| compound | system | theory | remark | result |
|---|---|---|---|---|
| a-Ga-Zn-O (cation ratio Ga:Zn = 1:5) | Zn atom (bonded to 4 O; 3.33 Å from the defect) at an O vacancy holding two H (charge +2; as one H on metal and a hydroxyl; the missing O was bonded to 2 Ga and 1 Zn; nearest metals Ga at 1.7 Å, Zn at 2.0 Å, Ga at 2.9 Å, Zn at 3.0 Å and Ga at 3.3 Å) | HSE06 on r2SCAN geometries | such values missed their lab check; a learned potential made the glass; the sign means little, as η is near 1 | C_Q (e²qQ/h) of ⁶⁷Zn -20.1 MHz |
| amorphous Ga-Zn oxide (Ga:Zn = 5:1) | Zn atom (bonded to 4 O; 3.79 Å from the defect) at an O vacancy (charge +2; the missing O was bonded to 3 Ga; nearest metals Ga at 1.7 Å, Ga at 2.4 Å, Ga at 2.7 Å, Ga at 2.9 Å and Ga at 3.2 Å) | HSE06 on r2SCAN geometries | such values missed their lab check; a learned potential made the glass | C_Q (e²qQ/h) of ⁶⁷Zn 18.0 MHz |
| amorphous In-Zn oxide (In:Zn = 1:5) | Zn atom (bonded to 4 O; 2.51 Å from the defect) at an O vacancy (charge +2; the missing O was bonded to 4 Zn; nearest metals Zn at 1.9 Å, Zn at 2.2 Å, Zn at 2.5 Å, Zn at 2.5 Å and Zn at 3.3 Å) | LAK on r2SCAN geometries | such values missed their lab check; a learned potential made the glass | C_Q (e²qQ/h) of ⁶⁷Zn -16.6 MHz |
| amorphous In-Ga-Zn oxide (In:Ga:Zn = 2:1:3) | Zn atom (bonded to 4 O; 2.75 Å from the defect) (the higher in coupling of 2 such) at interstitial H (charge +1; as a hydroxyl; nearest metals In at 2.5 Å, Zn at 2.6 Å, In at 2.6 Å, Zn at 2.7 Å and Zn at 2.8 Å) | LAK on r2SCAN geometries | such values missed their lab check; a learned potential made the glass | C_Q (e²qQ/h) of ⁶⁷Zn 19.2 MHz |
| a-InGaZnO4 obtained at a quenching rate of 3 K ps⁻¹ | Zn atom (with a share of the trapped electrons; neighbours O at 2.06 and 2.08 Å; nearest metal Zn at 2.53 Å; 1.34 Å from the defect) at an O vacancy with one H 3.4 Å away (charge -1; as H on metal; the missing O was bonded to 2 Ga and 2 Zn; the metals nearest to the vacant site are Zn at 1.3 Å, Zn at 1.6 Å, Ga at 2.3 Å, In at 2.8 Å and Ga at 3.2 Å) | DFT-r2SCAN | such values missed their lab check; a learned potential made the glass; it may ionize in a larger cell; metals trap two of the electrons, and in HSE06 such forms are almost never as stable as charge +1; the sign means little, as η is near 1 | C_Q (e²qQ/h) of ⁶⁷Zn 22.9 MHz; asymmetry parameter η of the electric field gradient tensor 0.92 |
| amorphous mixed oxide of indium, gallium and zinc in the atomic proportions 5:1:6 | Zn atom (bonded to 4 O and 1 H; to 4 O without the defect; 1.79 Å from the defect) at interstitial H (charge -1; as H on metal; nearest metals Zn at 1.7 Å, Zn at 1.8 Å, Zn at 2.9 Å, Zn at 2.9 Å and In at 3.1 Å) | LAK on r2SCAN geometries | such values missed their lab check; a learned potential made the glass; usually not the lowest form at this charge | C_Q (e²qQ/h) of ⁶⁷Zn 18.1 MHz |
| a-Ga-Zn-O (cation ratio Ga:Zn = 1:1) | Zn atom (bonded to 4 O at 1.91 to 2.08 Å) (the lower in coupling of 2 such), pristine structure from quench run 8 | HSE06 on r2SCAN geometries | such values missed their lab check; a learned potential made the glass | C_Q (e²qQ/h) of ⁶⁷Zn -21.8 MHz |
| a-Ga-Zn-O (cation ratio Ga:Zn = 1:2) | Zn atom (bonded to 5 O; to 4 O without the defect; 2.52 Å from the defect) at an O vacancy holding two H (charge +2; as one H on metal and a hydroxyl; the missing O was bonded to 1 Ga and 3 Zn; nearest metals Ga at 1.7 Å, Zn at 2.3 Å, Zn at 2.8 Å, Zn at 3.0 Å and Zn at 3.4 Å) | DFT-r2SCAN | such values missed their lab check; a learned potential made the glass | C_Q (e²qQ/h) of ⁶⁷Zn 18.3 MHz; asymmetry parameter η of the electric field gradient tensor 0.60 |